Calculated properties

crystal; space group; case; method; result; experiment
BiNaCsS₂; Pc; -; r2SCAN+rVV10; mean atomic volume 32.6 Å^3/atom; -
Ta₂C (tantalum hemicarbide); Cmce; -; DFT-r2SCAN; E_f -0.66 eV/atom; Ta2C (P-3m1): formation enthalpy -197.5 kJ/mol (298 K)
GaMn₂B₂; R3̄m; -; BEEF-vdW; E_f -0.29 eV/atom; -
ThZnAsN; P4/nmm; -; DFT-HSE06; theoretical bandgap 1.05 eV; -
Re₄ThBaSi₄C₂ (001); P4/mmm; -; DFT-r2SCAN; workfunction 1.48 eV; -
Mo5OsGaSi; P4mm; (001) surface, slab: large; DFT-r2SCAN; "H₂O adsorption energy (r2SCAN) -0.85 eV; NH₃ adsorption energy (r2SCAN) -1.40 eV; ΔEad(H₂O) − ΔEad(NH₃) from DFT with r²SCAN 0.55 eV"; -
PbB₄O₇ (lead tetraborate); Pmn2₁; -; G0W0 from r2SCAN (with r2SCAN's spin-orbit coupling added); "theoretical G0W0+SOC direct band gap 6.72 eV; theoretical offset of the smallest direct gap above the band gap in G0W0 with SOC 0.59 eV"; -
Pt₂Ru₃ (0001); P6₃/mmc; -; DFT-r2SCAN; workfunction 5.25 eV; -
BiAl₂As; I4̄2d; -; DFT-HSE06; theoretical minimum direct band gap 1.40 eV; -
Au4Ge3P5; P1; -; DFT-r2SCAN; "density 8.16 g/cm^3; formation energy ΔEcp relative to the most competing phases 35 meV/atom; cohesive energy (E_coh) 3.66 eV/atom; electronic DOS g(EF) 0.17 per eV per atom"; -
CsSb (cesium monoantimonide); Cmcm; (150) face; r2SCAN+rVV10; surface energy 0.29 J/m^2; -
CuS (copper(II) sulfide); Pbca; -; DFT-HSE06; theoretical bandgap 1.56 eV; -
MgAg₂SiTe₄; I4̄2m; -; r2SCAN+rVV10; theoretical bandgap 0.97 eV; -
Cs₂SiSe₃; C2/m; -; DFT-PBEsol; E_f -1.01 eV/atom; -
Dy2Ge2O7; Fd-3m; (211) surface; DFT-r2SCAN; surface energy 1.56 J/m^2; -
Cu₈Mo₃O₂₀S; Pm; -; DFT-HSE06; "highest magnetic moment on any atom 0.75 μB; spontaneous magnetization 0.11 T; energy of the lowest non-ferromagnetic order relative to the ferromagnetic state -5 meV per magnetic atom"; -